According to r²SCAN+rVV10, La3YS6 (P21/m) has a K0 of 80 GPa.

At the r²SCAN level, Pd₂InGa (P4/mmm, tetragonal) shows a K0 of 138 GPa.

At the PBEsol level, Hf4VTe4 (I4/m) shows a K0 of 80 GPa.

At the r²SCAN level, Ta₃Si (Pnma, orthorhombic) shows a K0 of 213 GPa.

According to r²SCAN+rVV10, NiSe₆I₂ (P1̄, triclinic) has a K0 of 21 GPa.

According to r²SCAN, PtTe (R-3m) has a K0 of 55 GPa.

According to r²SCAN, K3Y15Sn4Se14 (P-1) has a K0 of 56 GPa.

According to r²SCAN+rVV10, Cd(OH)Cl (R-3m) has a K0 of 32 GPa.